Calculations on substitutional C neighboring substitutional Zn in Si-I (spin magnetic moments of 1 and 0 μB in charge states -1 and -2, respectively) with HISS (remark: such values missed their lab check) yield an E(q = -1, R$_{eq}$ of q = -2) − E(q = -1, R$_{eq}$ of q = -1) of 0.20 eV, a Huang–Rhys factor S for relaxation in charge state -1 from the geometry of charge state -2 of 8.3, an effective mode energy in charge state -1, one-dimensional -1/-2 configuration coordinate of 24 meV, an E(q = -2, R$_{eq}$ of q = -1) − E(q = -2, R$_{eq}$ of q = -2) of 0.24 eV, a Huang–Rhys factor S for relaxation in charge state -2 from the geometry of charge state -1 of 8.1 and an effective mode energy in charge state -2, one-dimensional -1/-2 configuration coordinate of 29 meV.
With HISS, we obtain for Zn substituting for Si in α-quartz SiO$_2$ in P3$_2$21, #154 (spin magnetic moments of 1 and 0 μB in charge states -1 and -2, respectively) (remark: such values missed their lab check) an E(q = -1, R$_{eq}$ of q = -2) − E(q = -1, R$_{eq}$ of q = -1) of 1.17 eV, a Huang–Rhys factor S for relaxation in charge state -1 from the geometry of charge state -2 of 32, an effective mode energy in charge state -1, one-dimensional -1/-2 configuration coordinate of 28 meV, an E(q = -2, R$_{eq}$ of q = -1) − E(q = -2, R$_{eq}$ of q = -2) of 1.73 eV, a Huang–Rhys factor S for relaxation in charge state -2 from the geometry of charge state -1 of 41 and an effective mode energy in charge state -2, one-dimensional -1/-2 configuration coordinate of 37 meV.
With DD-r²SCAN, we obtain for the Zr vacancy in ordered Hf$_{0.5}$Zr$_{0.5}$O$_2$ in Pc, #7 (overall spin moment 0 μB when the defect charge is -2, 1 μB when it is -3, metastable arrangement when it is -3) (remark: a lower electronic state was found; one charge is never the lowest (negative U); such values missed their lab check) an E(q = -2, R$_{eq}$ of q = -3) − E(q = -2, R$_{eq}$ of q = -2) of 2.90 eV.
With DD-r²SCAN, we obtain for O substituting for N in beta-Si$_3$N$_4$ (3-fold Si-coordinated N site, mean distance 1.73 Å, total magnetic moment 0 μB for q = +1 and 1 μB for q = 0) (remark: one charge is never the lowest (negative U); such values missed their lab check) an E(q = +1, R$_{eq}$ of q = 0) − E(q = +1, R$_{eq}$ of q = +1) of 2.78 eV.
With HISS, we obtain for Ir on Al's site in α-Al2O3 in R-3c (net spin 2 μB at charge -2 and 1 μB at charge -3) (remark: one charge is never the lowest (negative U); the spin is unsure; a lower electronic state was found; such values missed their lab check) an E(q = -2, R$_{eq}$ of q = -3) − E(q = -2, R$_{eq}$ of q = -2) of 2.65 eV and an E(q = -3, R$_{eq}$ of q = -2) − E(q = -3, R$_{eq}$ of q = -3) of 3.02 eV.
Calculations on Tc substituting for Hf in monoclinic HfO$_2$ (spin magnetic moments of 2 and 1 μB in charge states -1 and -2, respectively) with HISS (remark: such values missed their lab check) yield an E(q = -1, R$_{eq}$ of q = -2) − E(q = -1, R$_{eq}$ of q = -1) of 0.96 eV, a Huang–Rhys factor S for relaxation in charge state -1 from the geometry of charge state -2 of 18, an effective mode energy in charge state -1, one-dimensional -1/-2 configuration coordinate of 48 meV, an E(q = -2, R$_{eq}$ of q = -1) − E(q = -2, R$_{eq}$ of q = -2) of 0.91 eV, a Huang–Rhys factor S for relaxation in charge state -2 from the geometry of charge state -1 of 17 and an effective mode energy in charge state -2, one-dimensional -1/-2 configuration coordinate of 45 meV.
Calculations on the Si vacancy in 4H-SiC in P6$_3$mc, #186 (quasi-cubic (k) Si site, total magnetic moment 3 μB for q = -1 and 2 μB for q = -2, metastable configuration for q = -1) with r2SCAN (remark: such values missed their lab check) yield an E(q = -1, R$_{eq}$ of q = -2) − E(q = -1, R$_{eq}$ of q = -1) of 0.29 eV, a Huang–Rhys factor S for relaxation in charge state -1 from the geometry of charge state -2 of 3.9, an effective mode energy in charge state -1, one-dimensional -1/-2 configuration coordinate of 64 meV, an E(q = -2, R$_{eq}$ of q = -1) − E(q = -2, R$_{eq}$ of q = -2) of 0.28 eV, a Huang–Rhys factor S for relaxation in charge state -2 from the geometry of charge state -1 of 3.6 and an effective mode energy in charge state -2, one-dimensional -1/-2 configuration coordinate of 67 meV.
With HSE06, we obtain for Y substituting for Si in zinc-blende Si$_{0.5}$Ge$_{0.5}$ (ordered compound, not a random alloy, M$_{tot}$(q = +1) = 0 μB, M$_{tot}$(q = 0) = 1 μB) (remark: such values missed their lab check) an E(q = +1, R$_{eq}$ of q = 0) − E(q = +1, R$_{eq}$ of q = +1) of 0.35 eV and an E(q = 0, R$_{eq}$ of q = +1) − E(q = 0, R$_{eq}$ of q = 0) of 0.18 eV.
With HISS, we obtain for interstitial Ga in wurtzite GaN in P63mc (net spin 0 μB at charge +3 and 1 μB at charge +2) (remark: such values missed their lab check) an E(q = +3, R$_{eq}$ of q = +2) − E(q = +3, R$_{eq}$ of q = +3) of 0.86 eV, a Huang–Rhys factor S for relaxation in charge state +3 from the geometry of charge state +2 of 26, an effective mode energy in charge state +3, one-dimensional +3/+2 configuration coordinate of 29 meV, an E(q = +2, R$_{eq}$ of q = +3) − E(q = +2, R$_{eq}$ of q = +2) of 0.94 eV, a Huang–Rhys factor S for relaxation in charge state +2 from the geometry of charge state +3 of 27 and an effective mode energy in charge state +2, one-dimensional +3/+2 configuration coordinate of 31 meV.
Calculations on S substituting for O in ZnGaInO$_4$ in P2/m, #10 (cation-ordered structure, O site coordinated by 1 Ga + 3 In, average distance 2.15 Å, total magnetic moment 0 μB for q = +6 and 1 μB for q = +5, metastable configuration for q = +6) with r2SCAN (remark: it has rearranged away from the named sites; the same atoms are lower as another defect; one charge is never the lowest (negative U); an unsure charge correction; from an extrapolated curve; such values missed their lab check) yield an E(q = +5, R$_{eq}$ of q = +6) − E(q = +5, R$_{eq}$ of q = +5) of 1.66 eV and a Huang–Rhys factor S for relaxation in charge state +5 from the geometry of charge state +6 of 59.
With HSE06, we obtain for Ni on Zn's site in zinc-blende ZnSe in F-43m (net spin 2 μB at charge 0 and 1 μB at charge -1) (remark: such values missed their lab check) an E(q = 0, R$_{eq}$ of q = -1) − E(q = 0, R$_{eq}$ of q = 0) of 0.21 eV, a Huang–Rhys factor S for relaxation in charge state 0 from the geometry of charge state -1 of 12, an effective mode energy in charge state 0, one-dimensional 0/-1 configuration coordinate of 15 meV, an E(q = -1, R$_{eq}$ of q = 0) − E(q = -1, R$_{eq}$ of q = -1) of 0.20 eV, a Huang–Rhys factor S for relaxation in charge state -1 from the geometry of charge state 0 of 11 and an effective mode energy in charge state -1, one-dimensional 0/-1 configuration coordinate of 15 meV.
With DD-r²SCAN, we obtain for N substituting for O in monoclinic Ga$_2$O$_3$ (O site in a shell of 3 Ga, mean radius 1.87 Å, charge states +2 and +1 with net moments of 1 μB and 0 μB respectively, the +2 state being metastable) (remark: from an extrapolated curve; such values missed their lab check) an E(q = +2, R$_{eq}$ of q = +1) − E(q = +2, R$_{eq}$ of q = +2) of 1.28 eV and a Huang–Rhys factor S for relaxation in charge state +2 from the geometry of charge state +1 of 36.
With HISS, we obtain for Zn substituting for La in hexagonal La$_2$O$_3$ in P$\bar{3}$m1, #164 (spin magnetic moments of 3 and 2 μB in charge states +2 and +1, respectively) (remark: the same atoms are lower as another defect; the spin is unsure; such values missed their lab check) an E(q = +2, R$_{eq}$ of q = +1) − E(q = +2, R$_{eq}$ of q = +2) of 1.10 eV, a Huang–Rhys factor S for relaxation in charge state +2 from the geometry of charge state +1 of 40, an effective mode energy in charge state +2, one-dimensional +2/+1 configuration coordinate of 23 meV, an E(q = +1, R$_{eq}$ of q = +2) − E(q = +1, R$_{eq}$ of q = +1) of 1.21 eV, a Huang–Rhys factor S for relaxation in charge state +1 from the geometry of charge state +2 of 41 and an effective mode energy in charge state +1, one-dimensional +2/+1 configuration coordinate of 25 meV.